OH-terminated α-cristobalite SiO2(101) with 4.9 OH nm⁻² as single silanols, reaction Al-O-H* + Sn(NMe2)4 → Al-O-Sn(NMe2)3* + HNMe2 (next cycle's ligand exchange; following O-H* + AlMe3 → O-AlMe2* + CH4 and then O-AlMe2* + H2O → O-AlMe(OH)* + CH4 and then O-AlMe(OH)* + H2O → O-Al(OH)2* + CH4; the grafted Al is bonded to one O and one OH of the surface), 1.63 nm² cell / transition-state theory on r²SCAN+rVV10 (remark: this method missed its lab check on barriers; a barrierless path may exist; a lower path may exist; the products lie above the transition state; the starting surface has a lower form) / decadic logarithm of the unimolecular rate constant (s⁻¹) for reaction of the adsorbed complex at 100 °C: 11.4 / decadic logarithm of the unimolecular rate constant (s⁻¹) for reaction of the adsorbed complex at 200 °C: 11.7 / decadic logarithm of the unimolecular rate constant (s⁻¹) for reaction of the adsorbed complex at 300 °C: 11.9 / decadic logarithm of the unimolecular rate constant (s⁻¹) for reaction of the adsorbed complex at 400 °C: 12.0